Computed values

r2SCAN+D3(BJ) run on BeCd3O4 (I-42m), on the lattice of BeZn3O4 (remark: doubtful) finished: average high-frequency dielectric constant = 4.865, isotropically averaged refractive index n(λ → ∞) = 2.206